Computed values

r²SCAN+rVV10 gives the etch step *Cu + *I → CuI(g) (the Cu is an adatom, and takes I from the terrace) on Cu(111) with 1.1 I/nm² on the terrace (0.88 nm² surface cell) a Cu-I separation at the saddle point (bond formed in the reaction) of 3.26 Å, a Cu–I distance at the saddle point, shorter of two bonds broken by the reaction of 2.66 Å, a Cu-I distance at the transition state, a bond that the reaction breaks, longer of two of 2.93 Å and a lower bound on the imaginary-mode wavenumber of the transition state of 45 cm^-1.